Computed values

Q: What does r²SCAN+U shifted to the HSE06 gap give for Rh2O3(II)-type ferric oxide?
A: The refractive index along the a axis at 589 nm is 2.56, the real part of the refractive index for E ∥ b at 589 nm is 2.67 and the RI at 589 nm (along c) is 2.52.
Experimentally, Fe2O3 (hematite, R-3c) has a refractive index of 3.22 (single crystal, at 589 nm, in the basal plane, relative to air) and a refractive index of 2.94 (at 589 nm, along c).

Task: estimate the r²SCAN+rVV10 shifted to the HSE06 gap result for Na5At4Cl (I4/mmm).
Answer: refractive index at 589 nm (E ⊥ c) 1.99 and RI at 589 nm (along c) 1.98

Task: estimate the r²SCAN+rVV10 shifted to the HSE06 gap result for Rh2Te2IBr (Cm).
Answer: refractive index (589 nm, nearly ⊥ bc plane) 3.77, RI at 589 nm (9° from the c axis) 4.65 and real part of the refractive index for E ∥ b at 589 nm 4.94

Q: What does r²SCAN+rVV10 shifted to the HSE06 gap give for triclinic SnBaH2Cl8 (P-1)?
A: The n (λ = 589 nm, E at 35° to a) is 1.74, the refractive index at 589 nm in a direction 39° from the b axis is 1.76 and the RI at 589 nm (15° from the c axis) is 1.85.

Q: What does r²SCAN shifted to the HSE06 gap give for alpha-copper pyroarsenate?
A: The n (λ = 589 nm, E at 28° to a) is 1.74, the RI at 589 nm (50° from the c axis) is 1.89 and the real part of the refractive index for E ∥ b at 589 nm is 1.95.

Task: estimate the r²SCAN+rVV10 shifted to the HSE06 gap result for monoclinic TbSmTl2S4 (P2/m).
Answer: real part of the refractive index for E ∥ b at 589 nm 2.74, refractive index along the a axis at 589 nm 2.74 and refractive index at 589 nm normal to the ab plane 2.82

Q: What does r²SCAN shifted to the HSE06 gap give for orthorhombic VNaP2S6 (Fdd2)?
A: The refractive index along the a axis at 589 nm is 2.20, the real part of the refractive index for E ∥ b at 589 nm is 2.28 and the RI at 589 nm (along c) is 2.42.

Q: What does r²SCAN shifted to the HSE06 gap+SOC give for triclinic Ta4InBi3O16 (P1)?
A: The refractive index at 589 nm approximately along c* is 2.35, the refractive index at 589 nm in a direction 3° from the b axis is 2.36 and the refractive index (589 nm, nearly ⊥ bc plane) is 2.43.

Q: What does r²SCAN+rVV10 shifted to the HSE06 gap give for monoclinic PaPr2Cs2S6 (C2/m)?
A: The RI at 589 nm (27° from the c axis) is 2.03, the n (λ = 589 nm, E at 10° to a) is 2.29 and the real part of the refractive index for E ∥ b at 589 nm is 2.54.

Task: estimate the r²SCAN+rVV10 shifted to the HSE06 gap result for rhombohedral VHSe2 (R3m).
Answer: refractive index at 589 nm (E ⊥ c) 4.71 and RI at 589 nm (along c) 3.69

Task: estimate the r²SCAN shifted to the HSE06 gap result for CdBeSe2 (Pmn21).
Answer: refractive index along the a axis at 589 nm 2.55, real part of the refractive index for E ∥ b at 589 nm 2.67 and RI at 589 nm (along c) 2.59

Task: estimate the r²SCAN shifted to the HSE06 gap result for Sb2O5 (C2/c).
Answer: n (λ = 589 nm, E at 23° to a) 2.10, real part of the refractive index for E ∥ b at 589 nm 2.13 and RI at 589 nm (37° from the c axis) 2.18
As measured, Sb2O5 (C2/c) has a refractive index of 2 (at 589 nm).

Task: estimate the r²SCAN+rVV10 shifted to the HSE06 gap result for triclinic BiSbCl6 (P1).
Answer: refractive index at 589 nm in a direction 24° from the b axis 2.04, RI at 589 nm (31° from the c axis) 2.17 and n (λ = 589 nm, E at 29° to a) 2.23

Task: estimate the r²SCAN+rVV10 shifted to the HSE06 gap result for monoclinic Sc2BrCl3 (C2/m).
Answer: real part of the refractive index for E ∥ b at 589 nm 1.00, RI at 589 nm (5° from the c axis) 1.65 and refractive index (589 nm, nearly ⊥ bc plane) 1.92

Task: estimate the r²SCAN+rVV10 shifted to the HSE06 gap result for tetragonal Zn2PI (I-42d).
Answer: refractive index at 589 nm (E ⊥ c) 2.71 and RI at 589 nm (along c) 2.68

Q: What does r²SCAN+rVV10 shifted to the HSE06 gap give for hexagonal AgBaSb (P63/mmc)?
A: The refractive index at 589 nm (E ⊥ c) is 5.86 and the RI at 589 nm (along c) is 4.07.

Task: estimate the r²SCAN+rVV10 shifted to the HSE06 gap result for triclinic C16H20N2O6 (P-1).
Answer: refractive index at 589 nm in a direction 19° from the b axis 1.53, RI at 589 nm (29° from the c axis) 1.78 and n (λ = 589 nm, E at 44° to a) 1.98

Q: What does r²SCAN+rVV10 shifted to the HSE06 gap give for C9H15NO2 (P1)?
A: The RI at 589 nm (35° from the c axis) is 1.53, the refractive index at 589 nm in a direction 48° from the b axis is 1.63 and the refractive index at 589 nm in a direction 47° from the b axis is 1.65.

Task: estimate the r²SCAN+U shifted to the HSE06 gap result for monoclinic NiMgY2O6 (P21/c).
Answer: RI at 589 nm (53° from the c axis) 2.45, n (λ = 589 nm, E at 18° to a) 2.48 and real part of the refractive index for E ∥ b at 589 nm 2.50

Task: estimate the r²SCAN shifted to the HSE06 gap result for orthorhombic CsNO3 (cesium nitrate) (Pmmn).
Answer: refractive index along the a axis at 589 nm 1.46, real part of the refractive index for E ∥ b at 589 nm 1.70 and RI at 589 nm (along c) 1.69
When CsNO3 (P31) is measured, the refractive index is 1.55 (at 589 nm, in the basal plane, 298 K). When CsNO3 (trigonal, P31m) is measured, the refractive index is 1.56 (at 589 nm, along c).

Task: estimate the r²SCAN shifted to the HSE06 gap result for triclinic Pb4Zr3TiO12 (PZT 75/25) (P1).
Answer: refractive index at 589 nm nearly normal to the ac plane 2.38, RI at 589 nm (3° from the c axis) 2.44 and n (λ = 589 nm, E at 6° to a) 2.44

Q: What does r²SCAN+rVV10 shifted to the HSE06 gap give for trigonal TbCaCsCl6 (P312)?
A: The refractive index at 589 nm (E ⊥ c) is 1.63 and the RI at 589 nm (along c) is 1.62.

Q: What does r²SCAN+rVV10 shifted to the HSE06 gap give for C6H12CaN4O9S2 (P-1)?
A: The RI at 589 nm (along c) is 1.56, the n (λ = 589 nm, E at 16° to a) is 1.74 and the refractive index at 589 nm in a direction 30° from the b axis is 1.75.

Q: What does r²SCAN+U shifted to the HSE06 gap give for K6NiSi2O8 (P-1)?
A: The refractive index at 589 nm in a direction 38° from the b axis is 1.58, the n (λ = 589 nm, E at 37° to a) is 1.58 and the RI at 589 nm (45° from the c axis) is 1.65.

Q: What does r²SCAN shifted to the HSE06 gap give for orthorhombic Bi2GeO5 (Pnma)?
A: The refractive index along the a axis at 589 nm is 2.21, the real part of the refractive index for E ∥ b at 589 nm is 2.29 and the RI at 589 nm (along c) is 2.19.

Task: estimate the r²SCAN+rVV10 shifted to the HSE06 gap result for tetragonal Eu(OH)Br·2H2O (P4/nmm).
Answer: refractive index at 589 nm (E ⊥ c) 1.76 and RI at 589 nm (along c) 1.74

Task: estimate the r²SCAN+rVV10 shifted to the HSE06 gap result for monoclinic AuHgRbSe2 (P2/c).
Answer: n (λ = 589 nm, E at 26° to a) 2.63, real part of the refractive index for E ∥ b at 589 nm 2.70 and RI at 589 nm (44° from the c axis) 2.88

Q: What does r²SCAN shifted to the HSE06 gap+SOC give for rhombohedral BiLaO3 (R3c)?
A: The refractive index at 589 nm (E ⊥ c) is 2.37 and the RI at 589 nm (along c) is 2.31.

Task: estimate the r²SCAN+rVV10 shifted to the HSE06 gap result for monoclinic CeNa2Rb2Se4 (C2/m).
Answer: RI at 589 nm (4° from the c axis) 2.51, refractive index (589 nm, nearly ⊥ bc plane) 2.92 and real part of the refractive index for E ∥ b at 589 nm 3.26

Q: What does r²SCAN+U shifted to the HSE06 gap give for rhombohedral MnTe6O13 (R-3)?
A: The refractive index at 589 nm (E ⊥ c) is 2.27 and the RI at 589 nm (along c) is 2.19.

Task: estimate the r²SCAN shifted to the HSE06 gap result for tetragonal SrO2 (strontium peroxide) (P42/mnm).
Answer: refractive index at 589 nm (E ⊥ c) 1.74 and RI at 589 nm (along c) 1.67

Q: What does r²SCAN+rVV10 shifted to the HSE06 gap give for monoclinic C2H7NO2S (P21/c)?
A: The RI at 589 nm (along c) is 1.57, the real part of the refractive index for E ∥ b at 589 nm is 1.59 and the refractive index at 589 nm normal to the bc plane is 1.60.